DFT results

Within PBE+D3(BJ), GaSbSTe2 (R3m) (remark: without LO-TO splitting) is found to have a top zone-centre optical mode of 229 cm^-1.

As measured, unstrained TiO2 (rutile, P42/mnm) has a highest zone-centre phonon of 826 cm⁻¹ (Raman-active B2g mode). titanium oxide (TiO2) (#137) (lattice parameters set to ZrO2 values) was studied in PBEsol (remark: without LO-TO splitting), where its top zone-centre optical mode equals 562 cm^-1.